{"compound": "MoTe₂", "space_group": "P6̄m2", "system": "hole carriers", "method": "r²SCAN+SOC", "remark": "The undoped crystal's own electrons and holes change the coefficient by 10 μV/K or more up to 10¹⁹ per cm³ at 900 K, and the second set's often at heavier doping and lower temperature too. Those values hang on the gap, and on giving electrons and holes the same relaxation time. r2SCAN usually makes a gap too narrow. HSE06 gives these bands a gap of 1.17 eV", "thermoelectric power (TEP) at 900 K with doping of 1e+18 per cubic centimetre [μV/K]": 42}
{"compound": "Ba₂Ge", "space_group": "Pnma", "system": "hole carriers", "method": "r²SCAN+SOC", "remark": "The undoped crystal's own electrons and holes change the coefficient by 10 μV/K or more up to 10¹⁸ per cm³ at 300 K, up to 10¹⁹ at 600 K and up to 10²⁰ at 900 K, and the second set's often at heavier doping and lower temperature too. Those values, of which some even have their sign reversed, hang on the gap, and on giving electrons and holes the same relaxation time. r2SCAN usually makes a gap too narrow. HSE06 gives these bands a gap of 0.33 eV", "thermoelectric power (TEP) at 900 K with doping of 1e+18 per cubic centimetre [μV/K]": -30, "thermoelectric power (TEP) at 900 K with doping of 1e+19 per cubic centimetre [μV/K]": 21}
{"compound": "GaCaBaF₇", "space_group": "P2/c", "system": "hole carriers", "method": "HSE06+SOC", "remark": "The holes are so heavy that they may hop rather than move in bands, which the calculation assumes", "thermoelectric power (TEP) at 900 K with doping of 1e+18 per cubic centimetre [μV/K]": 840, "thermoelectric power (TEP) at 900 K with doping of 1e+19 per cubic centimetre [μV/K]": 641, "thermoelectric power (TEP) at 900 K with doping of 1e+20 per cubic centimetre [μV/K]": 443, "thermoelectric power (TEP) at 900 K with doping of 1e+21 per cubic centimetre [μV/K]": 251}
{"compound": "GaCoFeTi", "space_group": "F4̄3m", "system": "electron transport", "method": "HSE06+SOC", "thermoelectric power (TEP) at 900 K with doping of 1e+18 per cubic centimetre [μV/K]": -173}
{"compound": "CdS", "space_group": "P6₃mc", "system": "hole carriers", "method": "HSE06+SOC", "thermoelectric power (TEP) at 900 K with doping of 1e+18 per cubic centimetre [μV/K]": 729, "thermoelectric power (TEP) at 900 K with doping of 1e+19 per cubic centimetre [μV/K]": 531, "thermoelectric power (TEP) at 900 K with doping of 1e+20 per cubic centimetre [μV/K]": 335}
{"compound": "InPt₂Ti₂Sb", "space_group": "I4̄2d", "system": "electron transport", "method": "HSE06+SOC", "thermoelectric power (TEP) at 900 K with doping of 1e+18 per cubic centimetre [μV/K]": -646, "thermoelectric power (TEP) at 900 K with doping of 1e+19 per cubic centimetre [μV/K]": -573, "thermoelectric power (TEP) at 900 K with doping of 1e+20 per cubic centimetre [μV/K]": -377, "thermoelectric power (TEP) at 900 K with doping of 1e+21 per cubic centimetre [μV/K]": -188}
{"compound": "ordered Bi₂Te₂.₅S₀.₅", "space_group": "Cm", "system": "electron transport", "method": "r²SCAN+SOC", "remark": "The undoped crystal's own electrons and holes change the coefficient by 10 μV/K or more up to 10¹⁹ per cm³ at 300 K, up to 10¹⁹ at 600 K and up to 10²⁰ at 900 K, and the second set's often at heavier doping and lower temperature too. Those values hang on the gap, and on giving electrons and holes the same relaxation time. r2SCAN usually makes a gap too narrow. HSE06 gives these bands a gap of 0.04 eV", "thermoelectric power (TEP) at 900 K with doping of 1e+18 per cubic centimetre [μV/K]": -2, "thermoelectric power (TEP) at 900 K with doping of 1e+19 per cubic centimetre [μV/K]": -16}
{"compound": "Ba₂Si", "space_group": "Pnma", "system": "electron transport", "method": "r²SCAN+SOC", "remark": "The undoped crystal's own electrons and holes change the coefficient by 10 μV/K or more up to 10¹⁸ per cm³ at 300 K, up to 10¹⁹ at 600 K and up to 10²⁰ at 900 K, and the second set's often at heavier doping and lower temperature too. Those values hang on the gap, and on giving electrons and holes the same relaxation time. r2SCAN usually makes a gap too narrow. HSE06 gives these bands a gap of 0.32 eV", "thermoelectric power (TEP) at 900 K with doping of 1e+18 per cubic centimetre [μV/K]": -36}
{"compound": "petedunnite (CaZnSi2O6)", "space_group": "C2/c", "system": "holes", "method": "HSE06+SOC", "thermoelectric power (TEP) at 900 K with doping of 1e+18 per cubic centimetre [μV/K]": 801, "thermoelectric power (TEP) at 900 K with doping of 1e+19 per cubic centimetre [μV/K]": 602, "thermoelectric power (TEP) at 900 K with doping of 1e+20 per cubic centimetre [μV/K]": 405, "thermoelectric power (TEP) at 900 K with doping of 1e+21 per cubic centimetre [μV/K]": 211}
{"compound": "Ba8Bi4H2O", "space_group": "I4/mmm", "system": "electrons", "method": "r²SCAN+SOC", "remark": "The undoped crystal's own electrons and holes change the coefficient by 10 μV/K or more up to 10¹⁸ per cm³ at 600 K and up to 10¹⁹ at 900 K, and the second set's often at heavier doping and lower temperature too. Those values, of which some even have their sign reversed, hang on the gap, and on giving electrons and holes the same relaxation time. r2SCAN usually makes a gap too narrow", "thermoelectric power (TEP) at 900 K with doping of 1e+18 per cubic centimetre [μV/K]": 17}
{"compound": "AuCuTeSe₃", "space_group": "P2₁/m", "system": "electron transport", "method": "r²SCAN+SOC", "remark": "The undoped crystal's own electrons and holes change the coefficient by 10 μV/K or more up to 10¹⁹ per cm³ at 300 K, up to 10²⁰ at 600 K and up to 10²⁰ at 900 K, and the second set's often at heavier doping and lower temperature too. Those values hang on the gap, and on giving electrons and holes the same relaxation time. r2SCAN usually makes a gap too narrow. HSE06 gives these bands a gap of 0.37 eV", "thermoelectric power (TEP) at 900 K with doping of 1e+21 per cubic centimetre [μV/K]": -75}
{"compound": "BaBi2O6", "space_group": "Fddd", "system": "holes", "method": "HSE06+SOC", "thermoelectric power (TEP) at 900 K with doping of 1e+18 per cubic centimetre [μV/K]": 827, "thermoelectric power (TEP) at 900 K with doping of 1e+19 per cubic centimetre [μV/K]": 628, "thermoelectric power (TEP) at 900 K with doping of 1e+20 per cubic centimetre [μV/K]": 431, "thermoelectric power (TEP) at 900 K with doping of 1e+21 per cubic centimetre [μV/K]": 244}
{"compound": "D024 Pd₃Hf", "space_group": "P6₃/mmc", "system": "electron transport", "method": "HSE06+SOC", "thermoelectric power (TEP) at 900 K with doping of 1e+21 per cubic centimetre [μV/K]": 8}
{"compound": "ordered Sn₀.₂₅Ge₀.₇₅Te", "space_group": "Pmn2₁", "system": "electron transport", "method": "r²SCAN+SOC", "remark": "The undoped crystal's own electrons and holes change the coefficient by 10 μV/K or more up to 10¹⁸ per cm³ at 600 K and up to 10¹⁹ at 900 K, and the second set's often at heavier doping and lower temperature too. Those values, of which some even have their sign reversed, hang on the gap, and on giving electrons and holes the same relaxation time. r2SCAN usually makes a gap too narrow", "thermoelectric power (TEP) at 900 K with doping of 1e+19 per cubic centimetre [μV/K]": -182}
{"compound": "M-type LuTaO4", "space_group": "C2/c", "system": "holes", "method": "HSE06+SOC", "thermoelectric power (TEP) at 900 K with doping of 1e+18 per cubic centimetre [μV/K]": 792, "thermoelectric power (TEP) at 900 K with doping of 1e+19 per cubic centimetre [μV/K]": 593, "thermoelectric power (TEP) at 900 K with doping of 1e+20 per cubic centimetre [μV/K]": 396, "thermoelectric power (TEP) at 900 K with doping of 1e+21 per cubic centimetre [μV/K]": 210}
{"compound": "LaCuOSe", "space_group": "P4/nmm", "system": "electrons", "method": "HSE06+SOC", "thermoelectric power (TEP) at 900 K with doping of 1e+18 per cubic centimetre [μV/K]": -644, "thermoelectric power (TEP) at 900 K with doping of 1e+19 per cubic centimetre [μV/K]": -446, "thermoelectric power (TEP) at 900 K with doping of 1e+20 per cubic centimetre [μV/K]": -259, "thermoelectric power (TEP) at 900 K with doping of 1e+21 per cubic centimetre [μV/K]": -138}
{"compound": "GaAl₂P₃O₁₂", "space_group": "C2", "system": "electron transport", "method": "r²SCAN+SOC", "thermoelectric power (TEP) at 900 K with doping of 1e+21 per cubic centimetre [μV/K]": -44}
{"compound": "Ba2TeSe3", "space_group": "Immm", "system": "holes", "method": "r²SCAN+SOC", "remark": "The undoped crystal's own electrons and holes change the coefficient by 10 μV/K or more up to 10²¹ per cm³ at 300 K, up to 10²¹ at 600 K and up to 10²¹ at 900 K, and the second set's often at heavier doping and lower temperature too. Those values, of which some even have their sign reversed, hang on the overlap, and on giving electrons and holes the same relaxation time. r2SCAN can close a real gap. HSE06 gives these bands no gap", "thermoelectric power (TEP) at 900 K with doping of 1e+19 per cubic centimetre [μV/K]": -3}
{"compound": "NaB3H8", "space_group": "Pmn21", "system": "electrons", "method": "HSE06+SOC", "thermoelectric power (TEP) at 900 K with doping of 1e+18 per cubic centimetre [μV/K]": -751, "thermoelectric power (TEP) at 900 K with doping of 1e+19 per cubic centimetre [μV/K]": -553, "thermoelectric power (TEP) at 900 K with doping of 1e+20 per cubic centimetre [μV/K]": -355, "thermoelectric power (TEP) at 900 K with doping of 1e+21 per cubic centimetre [μV/K]": -165}
{"compound": "Ga₂Ba₃N₄", "space_group": "Pnna", "system": "electron transport", "method": "r²SCAN+SOC", "thermoelectric power (TEP) at 900 K with doping of 1e+21 per cubic centimetre [μV/K]": -40}
{"compound": "trigonal LaSc₃B₄O₁₂", "system": "electron transport", "method": "HSE06+SOC", "remark": "The electrons are so heavy that they may hop rather than move in bands, which the calculation assumes", "thermoelectric power (TEP) at 900 K with doping of 1e+18 per cubic centimetre [μV/K]": -847, "thermoelectric power (TEP) at 900 K with doping of 1e+19 per cubic centimetre [μV/K]": -648, "thermoelectric power (TEP) at 900 K with doping of 1e+20 per cubic centimetre [μV/K]": -450, "thermoelectric power (TEP) at 900 K with doping of 1e+21 per cubic centimetre [μV/K]": -250}
{"compound": "Ru₅Ta₃B₂", "space_group": "P4/mbm", "system": "electron transport", "method": "r²SCAN+SOC", "remark": "The undoped crystal's own electrons and holes change the coefficient by 10 μV/K or more up to 10²¹ per cm³ at 300 K, up to 10²¹ at 600 K and up to 10²¹ at 900 K, and the second set's often at heavier doping and lower temperature too. Those values hang on the overlap, and on giving electrons and holes the same relaxation time. r2SCAN can close a real gap. HSE06 gives these bands no gap", "thermoelectric power (TEP) at 900 K with doping of 1e+18 per cubic centimetre [μV/K]": -8, "thermoelectric power (TEP) at 900 K with doping of 1e+19 per cubic centimetre [μV/K]": -8}
{"compound": "Sm3TlC", "space_group": "Pm-3m", "system": "holes", "method": "hybrid DFT (HSE06)", "thermoelectric power (TEP) at 900 K with doping of 1e+18 per cubic centimetre [μV/K]": 23, "thermoelectric power (TEP) at 900 K with doping of 1e+19 per cubic centimetre [μV/K]": 25, "thermoelectric power (TEP) at 900 K with doping of 1e+20 per cubic centimetre [μV/K]": 50, "thermoelectric power (TEP) at 900 K with doping of 1e+21 per cubic centimetre [μV/K]": 137}
{"compound": "CuLa₃SiSe₇", "space_group": "P6₃", "system": "electron transport", "method": "HSE06+SOC", "thermoelectric power (TEP) at 900 K with doping of 1e+21 per cubic centimetre [μV/K]": -50}
{"compound": "Al₄ZnO₇", "space_group": "C2/c", "system": "hole carriers", "method": "HSE06+SOC", "remark": "The holes are so heavy that they may hop rather than move in bands, which the calculation assumes", "thermoelectric power (TEP) at 900 K with doping of 1e+21 per cubic centimetre [μV/K]": 273}
{"compound": "B₂S₃", "space_group": "P2₁/c", "system": "electron transport", "method": "r²SCAN+SOC", "thermoelectric power (TEP) at 900 K with doping of 1e+18 per cubic centimetre [μV/K]": -635, "thermoelectric power (TEP) at 900 K with doping of 1e+19 per cubic centimetre [μV/K]": -437, "thermoelectric power (TEP) at 900 K with doping of 1e+20 per cubic centimetre [μV/K]": -241, "thermoelectric power (TEP) at 900 K with doping of 1e+21 per cubic centimetre [μV/K]": -70}
{"compound": "Y₂S₃O₁₂", "space_group": "R3̄c", "system": "electron transport", "method": "HSE06+SOC", "remark": "The electrons are so heavy that they may hop rather than move in bands, which the calculation assumes", "thermoelectric power (TEP) at 900 K with doping of 1e+18 per cubic centimetre [μV/K]": -852, "thermoelectric power (TEP) at 900 K with doping of 1e+19 per cubic centimetre [μV/K]": -653, "thermoelectric power (TEP) at 900 K with doping of 1e+20 per cubic centimetre [μV/K]": -456, "thermoelectric power (TEP) at 900 K with doping of 1e+21 per cubic centimetre [μV/K]": -264}
{"compound": "epsilon-InSe", "space_group": "P6̄m2", "system": "hole carriers", "method": "HSE06+SOC", "thermoelectric power (TEP) at 900 K with doping of 1e+21 per cubic centimetre [μV/K]": 54}
{"compound": "Mg2Rh5BeB2", "space_group": "P4/mbm", "system": "electrons", "method": "r²SCAN+SOC", "remark": "The undoped crystal's own electrons and holes change the coefficient by 10 μV/K or more up to 10²¹ per cm³ at 300 K, up to 10²¹ at 600 K and up to 10²¹ at 900 K, and the second set's often at heavier doping and lower temperature too. Those values, of which some even have their sign reversed, hang on the overlap, and on giving electrons and holes the same relaxation time. r2SCAN can close a real gap", "thermoelectric power (TEP) at 900 K with doping of 1e+18 per cubic centimetre [μV/K]": 8, "thermoelectric power (TEP) at 900 K with doping of 1e+19 per cubic centimetre [μV/K]": 8, "thermoelectric power (TEP) at 900 K with doping of 1e+20 per cubic centimetre [μV/K]": 8, "thermoelectric power (TEP) at 900 K with doping of 1e+21 per cubic centimetre [μV/K]": 9}
{"compound": "BiInS2", "space_group": "C2/c", "system": "holes", "method": "HSE06+SOC", "thermoelectric power (TEP) at 900 K with doping of 1e+18 per cubic centimetre [μV/K]": -4, "thermoelectric power (TEP) at 900 K with doping of 1e+19 per cubic centimetre [μV/K]": -4, "thermoelectric power (TEP) at 900 K with doping of 1e+20 per cubic centimetre [μV/K]": -4, "thermoelectric power (TEP) at 900 K with doping of 1e+21 per cubic centimetre [μV/K]": -9}
{"compound": "GaPt₂Ti₂Sb", "space_group": "I4̄2d", "system": "electron transport", "method": "HSE06+SOC", "thermoelectric power (TEP) at 900 K with doping of 1e+18 per cubic centimetre [μV/K]": -759, "thermoelectric power (TEP) at 900 K with doping of 1e+19 per cubic centimetre [μV/K]": -598, "thermoelectric power (TEP) at 900 K with doping of 1e+20 per cubic centimetre [μV/K]": -401, "thermoelectric power (TEP) at 900 K with doping of 1e+21 per cubic centimetre [μV/K]": -209}
{"compound": "8H-SiC", "space_group": "P6₃mc", "system": "hole carriers", "method": "r²SCAN+SOC", "thermoelectric power (TEP) at 900 K with doping of 1e+18 per cubic centimetre [μV/K]": 751, "thermoelectric power (TEP) at 900 K with doping of 1e+20 per cubic centimetre [μV/K]": 356}